Relaxed structures from a DFT study of C on N's site at the perfect basal screw dislocation in AlN (P63mc)

They can include metastable forms and reference structures, such as a clean host or a free molecule. Learned potentials proposed many of the starting structures, and made any amorphous part.

The defect in the dipole's cell (Al288CN287, charge -1), relaxed in r2SCAN:
576
Lattice="16.2484 -14.9327 1.5532 16.1962 14.9327 -1.5536 0 0 12.4276" pbc="T T T"
N 22.728 7.171 -0.655
Al 10.131 7.76 -0.598
Al 20.934 7.765 -0.479
N 20.936 9.663 -0.459
Al 11.936 10.238 -0.452
N 20.934 4.706 -0.371
Al 11.942 5.278 -0.385
N 11.928 7.175 -0.438
N 17.328 7.175 -0.367
Al 15.533 7.761 -0.36
N 15.535 9.656 -0.363
Al 17.328 10.248 -0.358
N 15.538 4.685 -0.278
Al 17.33 5.278 -0.291
N 17.324 12.144 -0.29
Al 15.533 12.734 -0.266
N 11.922 2.196 -0.157
Al 20.908 2.807 -0.222
N 17.319 2.204 -0.114
Al 15.527 2.783 -0.13
N 15.562 -0.281 0.129
Al 17.345 0.303 0.1
N 20.95 -0.297 0.187
Al 11.954 0.292 0.161
N 3.771 2.199 0.181
Al 29.063 2.793 0.178
N 17.352 -2.774 0.289
Al 15.556 -2.184 0.272
Al 22.709 0.326 0.253
N 25.404 2.186 0.32
N 11.95 -2.789 0.366
Al 20.96 -2.196 0.386
N 10.192 -0.303 0.353
Al 10.171 -2.191 0.504
Al 7.438 2.791 0.517
N 10.152 -5.268 0.629
Al 22.763 -4.671 0.626
N 22.753 -2.771 0.597
N 7.436 4.686 0.581
Al 25.452 5.275 0.603
N 26.388 -5.274 0.931
Al 6.534 -4.674 0.929
N 9.214 7.172 0.94
Al 23.644 7.764 0.873
N 6.518 -2.774 0.959
Al 23.669 2.791 1.037
N 23.665 4.686 0.974
Al 9.222 5.272 0.953
Al 26.402 -2.196 1.051
N 20.023 7.184 1.092
Al 12.837 7.759 1.123
N 12.842 9.652 1.109
Al 20.025 10.249 1.112
N 28.188 -2.803 1.196
Al 4.729 -2.201 1.17
N 26.425 -0.311 1.201
N 9.172 2.19 1.239
N 12.846 4.688 1.197
Al 20.024 5.29 1.182
N 14.632 7.172 1.194
Al 18.228 7.765 1.178
N 18.23 9.661 1.187
Al 14.634 10.244 1.192
Al 6.476 0.325 1.302
N 18.233 4.697 1.271
Al 14.639 5.275 1.259
N 14.635 12.138 1.271
Al 18.225 12.736 1.271
N 4.716 -0.304 1.371
N 31.78 -0.303 1.434
Al 28.183 0.287 1.394
N 14.623 2.201 1.445
N 20 2.203 1.374
Al 12.836 2.792 1.381
Al 18.218 2.797 1.414
Al 1.119 0.299 1.458
N 14.652 -12.744 1.67
Al 18.238 -12.132 1.696
N 12.87 -0.294 1.73
N 18.253 -0.291 1.679
Al 14.651 0.299 1.658
Al 20.033 0.31 1.689
N 28.152 2.187 1.718
N 18.255 -10.236 1.841
Al 14.667 -9.647 1.85
N 14.654 -2.776 1.844
Al 18.253 -2.195 1.834
Al 4.677 2.809 1.777
N 12.875 -10.248 1.915
Al 20.043 -9.635 1.927
N 14.657 -7.756 1.918
Al 18.249 -7.153 1.928
N 18.258 -5.259 1.921
Al 14.655 -4.675 1.923
N 20.049 -2.78 1.937
Al 12.864 -2.193 1.884
Al 9.217 0.275 1.899
N 6.431 2.177 1.936
Al 26.379 2.798 1.885
N 20.048 -7.744 2.017
Al 12.864 -7.162 1.986
N 12.858 -5.269 2.005
Al 20.051 -4.678 1.994
N 23.73 -0.293 1.954
N 9.229 -2.775 2.103
N 26.381 4.683 2.11
Al 6.501 5.274 2.124
N 9.24 -7.76 2.17
Al 23.667 -7.168 2.235
N 23.681 -5.266 2.204
Al 9.243 -4.676 2.193
Al 23.681 -2.188 2.161
N 7.448 -5.266 2.459
Al 25.473 -4.681 2.469
Al 7.45 -2.188 2.502
Al 22.731 5.271 2.539
N 22.726 7.171 2.452
Al 10.131 7.761 2.509
N 25.465 -2.781 2.56
N 10.154 4.684 2.554
Al 20.934 7.766 2.628
N 20.934 9.663 2.648
N 3.819 -2.788 2.723
N 7.495 -0.292 2.71
N 22.663 2.178 2.724
N 20.933 4.705 2.736
Al 11.941 5.28 2.723
N 11.928 7.176 2.67
N 17.328 7.178 2.741
Al 15.533 7.762 2.747
N 15.535 9.657 2.744
Al 11.937 10.238 2.655
Al 17.328 10.249 2.749
Al 29.091 -2.202 2.777
Al 25.449 0.273 2.763
Al 10.148 2.798 2.78
N 15.539 4.689 2.829
Al 17.331 5.282 2.817
N 17.325 12.144 2.817
Al 15.532 12.734 2.841
N 29.097 -0.308 2.931
N 11.923 2.194 2.948
Al 20.908 2.807 2.885
N 2.024 -0.3 2.985
Al 3.804 0.31 2.973
Al 30.875 0.293 3.005
N 17.318 2.201 2.991
Al 15.529 2.79 2.979
N 17.341 -12.737 3.226
Al 15.554 -12.139 3.239
N 15.558 -0.288 3.229
Al 17.344 0.3 3.204
N 20.948 -0.3 3.291
Al 11.955 0.291 3.268
N 3.771 2.199 3.288
Al 29.063 2.793 3.286
N 15.564 -10.245 3.39
Al 17.353 -9.641 3.402
N 17.351 -2.776 3.397
Al 15.557 -2.189 3.374
Al 22.708 0.325 3.36
N 25.404 2.186 3.427
N 20.953 -10.226 3.481
Al 11.973 -9.647 3.496
N 11.953 -7.754 3.548
N 17.353 -7.747 3.477
Al 15.555 -7.157 3.47
N 15.558 -5.264 3.471
Al 17.351 -4.676 3.466
N 11.954 -2.791 3.465
Al 20.956 -2.199 3.491
N 10.193 -0.304 3.459
Al 20.955 -7.16 3.588
N 20.966 -5.263 3.567
Al 11.954 -4.685 3.559
Al 10.171 -2.191 3.61
Al 7.438 2.791 3.624
Al 10.159 -7.166 3.707
N 10.155 -5.268 3.73
Al 22.758 -4.672 3.731
N 22.75 -2.772 3.702
N 7.437 4.686 3.688
Al 25.451 5.275 3.711
N 22.752 -7.76 3.763
N 26.389 -5.274 4.037
Al 6.53 -4.673 4.036
N 9.215 7.172 4.046
Al 23.644 7.764 3.98
N 6.516 -2.774 4.066
Al 23.669 2.79 4.144
N 23.664 4.686 4.081
Al 9.222 5.272 4.06
Al 26.403 -2.196 4.157
N 20.024 7.184 4.199
Al 12.837 7.76 4.23
N 12.842 9.652 4.216
Al 20.025 10.249 4.22
N 28.189 -2.803 4.302
Al 4.728 -2.201 4.277
N 26.426 -0.312 4.308
N 9.172 2.189 4.345
N 12.846 4.687 4.304
Al 20.025 5.29 4.289
N 14.632 7.173 4.302
Al 18.229 7.766 4.286
N 18.23 9.661 4.294
Al 14.634 10.244 4.299
Al 6.476 0.325 4.409
N 18.233 4.696 4.378
Al 14.639 5.276 4.368
N 14.635 12.138 4.378
Al 18.225 12.734 4.379
N 4.715 -0.304 4.478
N 31.78 -0.303 4.54
Al 28.184 0.286 4.501
N 14.624 2.199 4.549
N 20 2.202 4.481
Al 12.837 2.791 4.487
Al 18.218 2.796 4.521
Al 1.119 0.297 4.565
N 14.653 -12.743 4.774
Al 18.238 -12.132 4.804
N 12.869 -0.296 4.835
N 18.252 -0.292 4.782
Al 14.651 0.296 4.764
Al 20.033 0.309 4.795
N 28.151 2.185 4.824
N 18.254 -10.236 4.947
N 14.654 -2.778 4.936
Al 18.253 -2.195 4.945
Al 4.677 2.809 4.885
N 12.874 -10.248 5.022
Al 14.666 -9.647 4.961
Al 20.043 -9.636 5.036
N 14.656 -7.756 5.021
Al 18.248 -7.153 5.043
N 18.258 -5.26 5.028
Al 14.655 -4.676 5.017
N 20.049 -2.78 5.044
Al 12.863 -2.195 4.99
Al 9.217 0.274 5.005
N 6.431 2.177 5.042
Al 26.379 2.798 4.992
N 20.047 -7.744 5.125
Al 12.864 -7.163 5.095
N 12.857 -5.27 5.1
Al 20.051 -4.678 5.104
N 23.73 -0.293 5.059
N 9.227 -2.775 5.206
N 26.38 4.682 5.216
Al 6.501 5.273 5.231
N 9.239 -7.76 5.276
Al 23.668 -7.168 5.342
N 23.683 -5.266 5.307
Al 9.24 -4.676 5.297
Al 23.683 -2.189 5.266
N 7.446 -5.266 5.564
Al 25.474 -4.681 5.574
Al 7.449 -2.188 5.607
Al 22.732 5.271 5.646
N 22.728 7.171 5.559
Al 10.132 7.76 5.616
N 25.466 -2.781 5.665
N 10.154 4.684 5.661
Al 20.935 7.765 5.735
N 3.82 -2.788 5.831
N 7.494 -0.293 5.816
N 22.664 2.178 5.831
N 20.934 4.705 5.842
Al 11.942 5.278 5.831
N 11.929 7.175 5.776
N 17.328 7.176 5.848
N 20.936 9.663 5.756
Al 11.936 10.238 5.762
Al 29.091 -2.203 5.884
Al 25.45 0.273 5.87
Al 10.149 2.797 5.887
N 15.539 4.686 5.936
Al 17.33 5.279 5.924
Al 15.533 7.761 5.855
N 15.535 9.656 5.852
Al 17.329 10.248 5.856
N 17.325 12.143 5.924
Al 15.532 12.733 5.948
N 29.097 -0.309 6.038
Al 20.908 2.806 5.992
N 2.024 -0.301 6.093
Al 3.804 0.308 6.08
Al 30.875 0.291 6.112
N 11.923 2.193 6.054
N 17.319 2.201 6.096
Al 15.528 2.785 6.088
N 17.342 -12.742 6.332
Al 15.555 -12.143 6.346
N 15.56 -0.287 6.329
Al 17.344 0.3 6.31
N 20.95 -0.298 6.396
Al 11.953 0.29 6.374
N 3.772 2.196 6.395
Al 29.062 2.789 6.393
N 15.565 -10.254 6.494
Al 17.352 -9.641 6.512
N 15.553 -5.264 6.544
N 17.352 -2.776 6.504
Al 15.555 -2.189 6.476
Al 22.709 0.326 6.466
N 25.404 2.185 6.534
N 20.954 -10.228 6.588
Al 11.973 -9.647 6.605
N 17.352 -7.749 6.586
Al 15.552 -7.153 6.587
Al 17.346 -4.679 6.585
N 11.949 -2.789 6.565
Al 20.962 -2.197 6.596
N 10.191 -0.304 6.564
N 11.952 -7.755 6.653
Al 20.957 -7.16 6.696
N 20.979 -5.263 6.668
Al 11.948 -4.684 6.659
Al 10.169 -2.191 6.714
Al 7.438 2.79 6.731
Al 10.161 -7.165 6.814
N 10.147 -5.268 6.83
Al 22.764 -4.671 6.836
N 22.755 -2.772 6.807
N 7.437 4.686 6.795
Al 25.453 5.276 6.818
N 22.754 -7.761 6.869
N 26.389 -5.274 7.144
Al 6.534 -4.674 7.144
Al 23.647 7.765 7.087
N 6.519 -2.775 7.173
N 23.666 4.686 7.188
Al 9.222 5.272 7.167
N 9.215 7.171 7.153
Al 26.402 -2.197 7.264
Al 23.67 2.791 7.251
N 20.024 7.182 7.306
Al 12.837 7.759 7.337
N 12.842 9.651 7.323
Al 20.026 10.248 7.327
N 28.188 -2.804 7.409
Al 4.729 -2.202 7.385
N 26.425 -0.313 7.415
N 12.847 4.684 7.41
Al 20.024 5.288 7.396
N 14.632 7.171 7.409
Al 18.229 7.765 7.393
N 18.23 9.66 7.401
Al 14.634 10.243 7.406
Al 6.476 0.324 7.516
N 9.173 2.189 7.452
N 18.233 4.693 7.485
Al 14.639 5.273 7.474
N 14.635 12.137 7.486
Al 18.226 12.734 7.486
N 4.716 -0.306 7.585
N 31.78 -0.304 7.648
Al 28.183 0.285 7.608
N 20.002 2.203 7.587
Al 12.839 2.785 7.595
Al 18.217 2.79 7.629
Al 1.119 0.296 7.673
N 14.625 2.189 7.657
N 14.653 -12.746 7.882
Al 18.239 -12.137 7.91
N 12.862 -0.292 7.942
N 18.256 -0.287 7.884
Al 14.653 0.276 7.876
Al 20.034 0.31 7.902
N 28.151 2.182 7.932
N 14.64 -2.755 8.019
Al 18.263 -2.189 8.048
Al 4.677 2.807 7.991
N 12.87 -10.257 8.129
N 18.257 -10.246 8.051
Al 14.665 -9.657 8.066
Al 20.042 -9.636 8.142
N 14.65 -7.784 8.118
N 18.293 -5.259 8.123
Al 14.655 -4.673 8.126
N 20.061 -2.776 8.147
Al 12.861 -2.193 8.092
Al 9.218 0.273 8.113
N 6.432 2.176 8.15
Al 26.38 2.798 8.099
N 20.052 -7.746 8.23
Al 12.874 -7.156 8.2
Al 18.248 -7.149 8.156
N 12.833 -5.269 8.189
Al 20.065 -4.675 8.205
N 23.73 -0.293 8.167
N 9.232 -2.776 8.314
N 26.381 4.683 8.323
Al 6.5 5.273 8.337
N 9.242 -7.759 8.384
Al 23.668 -7.168 8.449
N 23.683 -5.266 8.415
Al 9.25 -4.678 8.406
Al 23.683 -2.188 8.374
N 7.451 -5.265 8.672
Al 25.474 -4.681 8.682
Al 7.453 -2.189 8.715
N 22.728 7.171 8.666
Al 10.131 7.76 8.723
N 25.466 -2.781 8.773
N 10.153 4.684 8.768
Al 22.732 5.272 8.752
Al 20.935 7.764 8.842
N 3.82 -2.789 8.938
N 7.495 -0.294 8.924
N 22.664 2.179 8.938
N 20.935 4.705 8.95
Al 11.942 5.276 8.937
N 11.929 7.174 8.883
N 20.937 9.663 8.862
Al 11.936 10.237 8.869
Al 29.091 -2.204 8.991
Al 25.449 0.274 8.976
Al 10.149 2.797 8.994
N 15.539 4.683 9.043
Al 17.33 5.278 9.03
N 17.328 7.175 8.954
Al 15.533 7.761 8.961
N 15.535 9.656 8.959
Al 17.328 10.248 8.963
N 17.325 12.143 9.031
N 29.097 -0.31 9.146
Al 20.909 2.807 9.099
Al 15.532 12.733 9.056
N 2.024 -0.302 9.2
Al 3.805 0.307 9.188
Al 30.875 0.29 9.22
N 11.922 2.194 9.162
N 17.318 2.191 9.205
Al 15.529 2.779 9.193
N 17.343 -12.743 9.44
N 15.558 -0.317 9.442
Al 17.338 0.28 9.419
Al 15.554 -12.146 9.454
N 20.949 -0.297 9.505
Al 11.953 0.29 9.481
N 3.772 2.195 9.502
Al 29.062 2.789 9.499
N 15.564 -10.26 9.604
Al 17.355 -9.652 9.616
N 17.389 -2.745 9.609
Al 15.559 -2.261 9.588
Al 22.708 0.326 9.573
N 25.404 2.186 9.641
N 20.954 -10.23 9.695
Al 11.976 -9.646 9.71
N 17.369 -7.78 9.692
Al 15.559 -7.136 9.685
C 15.562 -5.233 9.684
Al 17.361 -4.665 9.679
N 11.959 -2.791 9.679
Al 20.96 -2.196 9.704
N 10.192 -0.306 9.672
N 11.958 -7.753 9.762
Al 20.956 -7.161 9.802
N 20.978 -5.263 9.78
Al 11.974 -4.69 9.773
Al 10.177 -2.195 9.822
Al 7.438 2.79 9.838
Al 10.166 -7.163 9.921
N 10.16 -5.266 9.943
Al 22.764 -4.671 9.944
N 22.754 -2.771 9.915
N 7.437 4.685 9.902
Al 25.453 5.276 9.924
N 22.754 -7.761 9.977
Al 23.647 7.765 10.193
N 26.388 -5.275 10.251
Al 6.535 -4.674 10.25
N 6.519 -2.775 10.28
N 23.666 4.687 10.295
Al 9.222 5.272 10.274
N 9.214 7.171 10.261
Al 26.402 -2.197 10.371
Al 23.67 2.791 10.358
N 20.023 7.182 10.413
Al 12.837 7.759 10.444
N 12.841 9.651 10.43
Al 20.026 10.248 10.433
N 28.188 -2.804 10.517
Al 4.73 -2.202 10.491
N 26.425 -0.312 10.522
N 12.847 4.684 10.518
Al 20.024 5.288 10.503
N 14.632 7.171 10.515
Al 18.228 7.765 10.499
N 18.23 9.66 10.508
Al 14.634 10.243 10.513
Al 6.477 0.324 10.623
N 9.173 2.189 10.559
N 18.233 4.692 10.591
Al 14.639 5.273 10.58
N 14.634 12.137 10.593
Al 18.226 12.734 10.593
N 4.716 -0.305 10.693
Al 28.183 0.286 10.715
N 20.002 2.205 10.694
Al 12.839 2.785 10.701
Al 18.217 2.79 10.732
N 31.78 -0.305 10.755
Al 1.119 0.296 10.78
N 14.626 2.188 10.763
N 14.652 -12.748 10.991
Al 18.239 -12.139 11.019
N 18.257 -0.282 11.005
Al 14.654 0.274 10.973
Al 20.035 0.312 11.01
N 28.151 2.184 11.04
N 12.862 -0.29 11.051
Al 4.678 2.808 11.098
N 12.871 -10.257 11.236
N 18.257 -10.248 11.166
Al 14.666 -9.656 11.174
Al 20.042 -9.637 11.248
Al 18.249 -7.149 11.244
Al 14.658 -4.667 11.241
N 14.639 -2.746 11.188
Al 12.86 -2.19 11.209
Al 18.261 -2.186 11.157
Al 9.218 0.273 11.219
Al 26.379 2.798 11.206
N 14.65 -7.784 11.251
N 20.052 -7.748 11.339
Al 12.875 -7.156 11.308
N 12.839 -5.268 11.342
N 18.294 -5.26 11.255
Al 20.065 -4.674 11.319
N 20.059 -2.775 11.261
N 23.73 -0.293 11.275
N 6.432 2.176 11.257
N 9.232 -2.775 11.422
N 26.381 4.682 11.431
Al 6.501 5.273 11.444
N 9.242 -7.758 11.49
N 23.682 -5.265 11.524
Al 9.25 -4.678 11.512
Al 23.682 -2.188 11.481
Al 23.667 -7.168 11.556
N 7.452 -5.265 11.779
Al 25.473 -4.681 11.789
Al 7.452 -2.19 11.822
N 25.465 -2.781 11.88
N 10.153 4.684 11.875
Al 22.731 5.272 11.859
N 3.82 -2.788 12.045
N 7.496 -0.294 12.031
N 22.664 2.179 12.045
Al 29.091 -2.203 12.098
Al 25.449 0.273 12.083
Al 10.148 2.797 12.1
N 2.024 -0.301 12.307
N 29.097 -0.309 12.253
Al 3.804 0.309 12.294
Al 30.875 0.292 12.326
N 17.342 -12.744 12.548
Al 15.555 -12.144 12.561
N 15.566 -10.255 12.714
Al 17.352 -9.641 12.719
N 20.954 -10.228 12.803
Al 11.974 -9.646 12.815
N 17.352 -7.748 12.795
Al 15.552 -7.151 12.782
N 15.554 -5.262 12.825
Al 17.347 -4.678 12.773
N 11.953 -7.755 12.871
Al 20.956 -7.161 12.907
N 20.977 -5.264 12.893
Al 11.952 -4.684 12.886
Al 10.161 -7.166 13.028
N 22.753 -7.761 13.084
